{"formula": "Au3InSb2 (gold indium antimonide)", "sg": "I4/mmm", "xc": "N12-SX", "average DOS within approximately ±0.2 eV of the Fermi level [states/eV per atom]": 0.296}
{"formula": "Au3Ge2 (gold germanide)", "sg": "P-1", "xc": "LDA", "average DOS within approximately ±0.2 eV of the Fermi level [states/eV per atom]": 0.339}
{"formula": "MnFe2Ge (manganese iron germanide)", "case": "thin film exposing the (110) face, about 8 Å thick", "xc": "GGA-PBEsol", "average DOS within approximately ±0.2 eV of the Fermi level [states/eV per atom]": 0.893, "spin polarization near EF [%]": -7.74, "maximum site-projected spin moment [μ_B]": 2.984}
{"formula": "BaIr2As2", "sg": "I4/mmm", "case": "(100) surface, 6.1 Å film", "xc": "HSE", "average DOS within approximately ±0.2 eV of the Fermi level [states/eV per atom]": 0.285}
{"formula": "Sr-Zn-Ga compound Sr2ZnGa2", "sg": "C2/m", "case": "(010) surface plane, 9.4 Å film", "xc": "HSE", "average DOS within approximately ±0.2 eV of the Fermi level [states/eV per atom]": 0.432}
{"formula": "ZrFe4Si2", "sg": "P42/mnm", "case": "(001) surface, 7.3 Å film", "xc": "HSE", "average DOS within approximately ±0.2 eV of the Fermi level [states/eV per atom]": 0.435, "spin polarization near EF [%]": -27.85, "maximum site-projected spin moment [μ_B]": 3.110}
{"formula": "WCr", "sg": "Pm-3m", "case": "(110) surface, 10.6 Å film", "xc": "LDA", "average DOS within approximately ±0.2 eV of the Fermi level [states/eV per atom]": 0.936}
{"formula": "NiSbTe (110) surface", "sg": "P213", "case": "8.9 Å film", "xc": "HSE", "average DOS within approximately ±0.2 eV of the Fermi level [states/eV per atom]": 0.314}
{"formula": "Sr3MgIn2", "case": "(110) film, about 9 Å thick, with Cd for the outermost In", "xc": "GGA-PBEsol", "remark": "doubtful", "average DOS within approximately ±0.2 eV of the Fermi level [states/eV per atom]": 0.920}
{"formula": "Hf3Zr6N (hafnium zirconium nitride)", "sg": "Cmc21", "case": "(110) surface plane, 8.3 Å film", "xc": "GGA-PBEsol", "average DOS within approximately ±0.2 eV of the Fermi level [states/eV per atom]": 1.116}
{"formula": "Ca-In-Bi compound CaIn3Bi2", "sg": "C2/c", "case": "(110) surface plane, 11.2 Å film", "xc": "r2SCAN+SOC", "average DOS within approximately ±0.2 eV of the Fermi level [states/eV per atom]": 0.284}
{"formula": "LaPdGa2Si (lanthanum palladium gallium silicide)", "sg": "Imm2", "case": "(100) surface plane, 4.2 Å film", "xc": "GGA-PBEsol", "average DOS within approximately ±0.2 eV of the Fermi level [states/eV per atom]": 0.686}
{"formula": "Co-Ag-Cu compound Co3AgCu2", "sg": "P3m1", "case": "(11-20) surface plane, 5.1 Å film", "xc": "GGA-PBEsol", "average DOS within approximately ±0.2 eV of the Fermi level [states/eV per atom]": 0.872, "spin polarization near EF [%]": -54.70, "maximum site-projected spin moment [μ_B]": 1.867}
{"formula": "Hf2TiSe6 (hafnium titanium selenide)", "sg": "P-31m", "case": "2D sheet, 4 layers", "xc": "LDA", "average DOS within approximately ±0.2 eV of the Fermi level [states/eV per atom]": 0.164}
{"formula": "W-Co compound W2Co", "sg": "I4/mcm", "case": "(101) surface plane, 9.2 Å film", "xc": "AM05", "average DOS within approximately ±0.2 eV of the Fermi level [states/eV per atom]": 1.035}
{"formula": "FeGe2 (iron germanide)", "case": "thin film exposing the (100) face, about 9 Å thick, with Si for the outermost Ge", "xc": "r²SCAN", "average DOS within approximately ±0.2 eV of the Fermi level [states/eV per atom]": 0.495, "spin polarization near EF [%]": -24.02, "maximum site-projected spin moment [μ_B]": 2.338}
{"formula": "V-Mo compound VMo", "sg": "Fd-3m", "case": "(110) surface plane, 8.6 Å film", "xc": "r2SCAN+D3(BJ)-ATM", "remark": "doubtful", "average DOS within approximately ±0.2 eV of the Fermi level [states/eV per atom]": 0.998}
{"formula": "TaPd5Al4", "sg": "P4/mmm", "case": "(101) surface, 8.7 Å film", "xc": "GGA-PBEsol", "average DOS within approximately ±0.2 eV of the Fermi level [states/eV per atom]": 0.499}
{"formula": "LiNbO3-type LiReO3 (11-20) surface", "case": "7.6 Å film", "xc": "HSE", "average DOS within approximately ±0.2 eV of the Fermi level [states/eV per atom]": 0.188}
{"formula": "CuIn3", "sg": "P21/m", "case": "(010) surface, 3.9 Å film", "xc": "r²SCAN", "remark": "doubtful", "average DOS within approximately ±0.2 eV of the Fermi level [states/eV per atom]": 0.847}
{"formula": "RuB2 (ruthenium boride)", "case": "thin film exposing the (110) face, about 7 Å thick, with C for the outermost B", "xc": "HSE", "average DOS within approximately ±0.2 eV of the Fermi level [states/eV per atom]": 0.199}
{"formula": "ThSe (thorium selenide)", "case": "thin film exposing the (110) face, about 10 Å thick, with Y for the outermost Th", "xc": "r²SCAN", "average DOS within approximately ±0.2 eV of the Fermi level [states/eV per atom]": 0.601}
{"formula": "NaZrS2 (sodium zirconium sulfide)", "sg": "R-3m", "case": "(11-20) surface plane, 3.6 Å film", "xc": "optB88-vdW", "average DOS within approximately ±0.2 eV of the Fermi level [states/eV per atom]": 0.958}
{"formula": "Sc-Hf-Zn compound ScHf4Zn5", "sg": "P4/mmm", "case": "(101) surface plane, 9.6 Å film", "xc": "HISS", "average DOS within approximately ±0.2 eV of the Fermi level [states/eV per atom]": 0.506}